DFT results

AlN(10-10) passivated with NH₂ on Al and H on N, one on each top-layer atom, reaction N-AlCl2* + NH3 → N-AlCl(NH2)* + HCl (co-reactant's ligand exchange; following N-H* + AlCl3 → N-AlCl2* + HCl; the grafted Al is bonded to one N and two NH2 of the surface), surface supercell of 0.93 nm² by transition-state theory on RPBE//r²SCAN+rVV10 (remark: r2SCAN+rVV10 missed its lab check on barriers; a higher saddle may lie on the way; the products lie above the transition state) → log10 of the reaction rate per free site in s⁻¹ from the gas at 1 Torr and 100 °C -11.4, log10 of the reaction rate per free site in s⁻¹ from the gas at 1 Torr and 200 °C -8.6, log10 of the reaction rate per free site in s⁻¹ from the gas at 1 Torr and 300 °C -6.8, log10 of the reaction rate per free site in s⁻¹ from the gas at 1 Torr and 400 °C -5.5
H-terminated Si(111) (one H per surface Si atom), etch step (*Si)GeH3 + H2O(g) → *SiH + GeH3(OH)(g) (H2O breaking the last Ge-Si back bond), in-plane cell area of 1.15 nm² by transition-state theory on rev-vdW-DF2//r²SCAN+rVV10 (remark: r2SCAN+rVV10 missed its lab check on barriers) → log10 of the reaction rate per free site in s⁻¹ from the gas phase at 1 Torr and 25 °C -25.0, log10 of the reaction rate per free site in s⁻¹ from the gas phase at 1 Torr and 250 °C -13.4, log10 of the reaction rate per free site in s⁻¹ from the gas phase at 1 Torr and 600 °C -7.1, log10 k (k in s⁻¹, reaction from the adsorbed state, 25 °C) -18.9
β-Si₃N₄(0001) with mixed NH₂ (6.0 per nm²) and NH (6.0 per nm²) termination, reaction N-HfCl3* + N2H4 → N-HfCl2(NHNH2)* + HCl (co-reactant's ligand exchange; following N-H* + HfCl4 → N-HfCl3* + HCl; the grafted Hf is bonded to one N and three NH2 of the surface), surface supercell of 1.50 nm² by transition-state theory on rev-vdW-DF2//r²SCAN+rVV10 (remark: r2SCAN+rVV10 missed its lab check on barriers; a higher saddle may lie on the way; the products lie above the transition state) → log10 of the reaction rate per free site in s⁻¹ from the gas at 1 Torr and 100 °C -4.7, log10 of the reaction rate per free site in s⁻¹ from the gas at 1 Torr and 200 °C -3.6, log10 of the reaction rate per free site in s⁻¹ from the gas at 1 Torr and 300 °C -2.9, log10 of the reaction rate per free site in s⁻¹ from the gas at 1 Torr and 400 °C -2.4, log₁₀ of the first-order rate constant for crossing the barrier from an intermediate, in s⁻¹, at 100 °C -0.4, log₁₀ of the first-order rate constant for crossing the barrier from an intermediate, in s⁻¹, at 200 °C 2.4
amorphous SiO₂ surface with 1.4 free OH/nm², etch step (*O)3SiF + HF(g) → (*O)2SiF2 + *OH (HF breaking the Si-O back bond), Si center, neighbors before reaction F (1.58 Å), O (1.62 Å), O (1.64 Å) and O (1.66 Å), scission of the 1.66 Å bond, 1.45 nm² cell by transition-state theory on rev-vdW-DF2//r²SCAN+rVV10 (remark: r2SCAN+rVV10 missed its lab check on barriers; one patch of a glass that a learned potential made; one site of one small amorphous model; the surface is metastable, as it has a lower form) → log10 of the reaction rate per free site in s⁻¹ from the gas phase at 1 Torr and 25 °C -3.5, log10 of the reaction rate per free site in s⁻¹ from the gas phase at 1 Torr and 250 °C -1.0, log10 of the reaction rate per free site in s⁻¹ from the gas phase at 1 Torr and 600 °C 0.4, log10 k (k in s⁻¹, reaction from the adsorbed state, 25 °C) 0.1, log10 k (k in s⁻¹, reaction from the adsorbed state, 250 °C) 5.2, log10 k (k in s⁻¹, reaction from the adsorbed state, 600 °C) 7.9
hydroxylated m-HfO₂(001) with 7.6 bridging OH groups per nm², reaction O-Hf(C5H5)(NMe2)2* + H2O → O-Hf(C5H5)(NMe2)(OH)* + HNMe2 (co-reactant's ligand exchange; following O-H* + HfCp(NMe2)3 → O-Hf(C5H5)(NMe2)2* + HNMe2; the grafted Hf is bonded to two O and one OH of the surface), surface supercell of 1.06 nm² by transition-state theory on ωB97M-V//r²SCAN+rVV10 (remark: r2SCAN+rVV10 missed its lab check on barriers; a higher saddle may lie on the way; the barrier may be largely the molecule's release from another site) → log10 of the reaction rate per free site in s⁻¹ from the gas at 1 Torr and 200 °C 1.6, log10 of the reaction rate per free site in s⁻¹ from the gas at 1 Torr and 300 °C 1.6, log10 of the reaction rate per free site in s⁻¹ from the gas at 1 Torr and 400 °C 1.7, log10 of the surface reaction rate constant in s⁻¹, starting from the adsorbed state, at 100 °C 0.8, log10 of the surface reaction rate constant in s⁻¹, starting from the adsorbed state, at 200 °C 3.3, log10 of the surface reaction rate constant in s⁻¹, starting from the adsorbed state, at 300 °C 4.9
clean (111)B surface of GaAs with 2×2 reconstruction, reaction Ga(CH3)3(g) → Ga(CH3)2* + CH3* (dissociative adsorption) at two atoms of one trimer (bare As and bare As), surface supercell of 1.66 nm² by transition-state theory on ωB97M-V//r²SCAN+rVV10 (remark: r2SCAN+rVV10 missed its lab check on barriers) → log10 of the reaction rate per free site in s⁻¹ from the gas at 1 Torr and 400 °C -7.9, log10 of the reaction rate per free site in s⁻¹ from the gas at 1 Torr and 550 °C -6.4, log10 of the reaction rate per free site in s⁻¹ from the gas at 1 Torr and 700 °C -5.2, log10 of the surface reaction rate constant in s⁻¹, starting from the adsorbed state, at 400 °C 0.5, log10 of the surface reaction rate constant in s⁻¹, starting from the adsorbed state, at 550 °C 2.7, log10 of the surface reaction rate constant in s⁻¹, starting from the adsorbed state, at 700 °C 4.2
Ge(100)-(2×1), with one H on each dimer atom, etch step (*Ge)2GeF2 + HF(g) → (*Ge)GeF3 + *GeH (HF breaking the Ge-Ge back bond; once the site has reacted with 1 HF), 1.28 nm² cell by transition-state theory on rev-vdW-DF2//r²SCAN+rVV10 (remark: r2SCAN+rVV10 missed its lab check on barriers) → log10 of the reaction rate per free site in s⁻¹ from the gas phase at 1 Torr and 25 °C -18.1, log10 of the reaction rate per free site in s⁻¹ from the gas phase at 1 Torr and 250 °C -9.0, log10 of the reaction rate per free site in s⁻¹ from the gas phase at 1 Torr and 600 °C -4.0, log10 k (k in s⁻¹, reaction from the adsorbed state, 25 °C) -15.3, log10 k (k in s⁻¹, reaction from the adsorbed state, 250 °C) -3.3, log10 k (k in s⁻¹, reaction from the adsorbed state, 600 °C) 3.2
clean Si0.5Ge0.5(001)-2×1, strained to the lattice of Si (−2.0%), reaction Si2H6(g) → Si2H5* + H* (dissociative adsorption) at the two atoms of one dimer (bare Ge and bare Ge), 2.36 nm² cell by transition-state theory on rev-vdW-DF2//r²SCAN+rVV10 (remark: r2SCAN+rVV10 missed its lab check on barriers; one random arrangement of the alloy) → log10 of the reaction rate per free site in s⁻¹ from the gas at 1 Torr and 400 °C 0.2, log10 of the reaction rate per free site in s⁻¹ from the gas at 1 Torr and 600 °C 0.5, log10 of the reaction rate per free site in s⁻¹ from the gas at 1 Torr and 800 °C 0.7, log10 of the reaction rate per free site in s⁻¹ from the gas at 1 Torr and 1000 °C 0.8, log10 of the surface reaction rate constant in s⁻¹, starting from the adsorbed state, at 400 °C 7.1, log10 of the surface reaction rate constant in s⁻¹, starting from the adsorbed state, at 600 °C 8.2
bilayer-stepped 4H-SiC(0001), otherwise H-saturated, reaction SiCl3CH3(g) → SiCl2CH3* + Cl* (dissociative adsorption) at two neighbouring atoms of a step's edge (bare C and bare C), surface supercell of 2.62 nm² by transition-state theory on HSE06-D3(BJ)//r²SCAN+rVV10 (remark: r2SCAN+rVV10 missed its lab check on barriers; a spin crossing wasn't calculated; the saddle may be that of another motion) → log10 of the reaction rate per free site in s⁻¹ from the gas at 1 Torr and 1100 °C -2.4, log10 of the reaction rate per free site in s⁻¹ from the gas at 1 Torr and 1350 °C -1.9, log10 of the reaction rate per free site in s⁻¹ from the gas at 1 Torr and 1600 °C -1.5, log10 of the surface reaction rate constant in s⁻¹, starting from the adsorbed state, at 1100 °C 6.4, log10 of the surface reaction rate constant in s⁻¹, starting from the adsorbed state, at 1350 °C 7.1, log10 of the surface reaction rate constant in s⁻¹, starting from the adsorbed state, at 1600 °C 7.6
amorphous InGaZnO₄ surface with an OH density of 6.9 nm⁻², reaction O-AlMe2* + H2O → O-AlMe(OH)* + CH4 (co-reactant's ligand exchange; following O-H* + AlMe3 → O-AlMe2* + CH4; the grafted Al is bonded to one O and one OH of the surface), surface supercell of 1.16 nm² by transition-state theory on rev-vdW-DF2//r²SCAN+rVV10 (remark: r2SCAN+rVV10 missed its lab check on barriers; one patch of a glass that a learned potential made; other bonds change too; the barrier may be largely the molecule's release from another site) → log10 of the reaction rate per free site in s⁻¹ from the gas at 1 Torr and 100 °C 0.5, log10 of the reaction rate per free site in s⁻¹ from the gas at 1 Torr and 200 °C 0.6, log10 of the reaction rate per free site in s⁻¹ from the gas at 1 Torr and 300 °C 0.7, log10 of the reaction rate per free site in s⁻¹ from the gas at 1 Torr and 400 °C 0.8, log10 of the surface reaction rate constant in s⁻¹, starting from the adsorbed state, at 100 °C 2.3, log10 of the surface reaction rate constant in s⁻¹, starting from the adsorbed state, at 200 °C 4.4
clean Si(001) 2×1, reaction SiH3CH3(g) → SiH2CH3* + H* (dissociative adsorption; SiH2CH3 goes to the Si atom and H to the Ga atom) at the two atoms of one dimer (bare Si and bare Ga), surface supercell of 2.36 nm² by transition-state theory on r²SCAN+rVV10 (remark: this method missed its lab check on barriers; a lower path may exist) → log10 of the reaction rate per free site in s⁻¹ from the gas at 1 Torr and 400 °C 1.0, log10 of the reaction rate per free site in s⁻¹ from the gas at 1 Torr and 600 °C 1.4, log10 of the reaction rate per free site in s⁻¹ from the gas at 1 Torr and 800 °C 1.6, log10 of the reaction rate per free site in s⁻¹ from the gas at 1 Torr and 1000 °C 1.9, log10 of the surface reaction rate constant in s⁻¹, starting from the adsorbed state, at 400 °C 7.7, log10 of the surface reaction rate constant in s⁻¹, starting from the adsorbed state, at 600 °C 8.8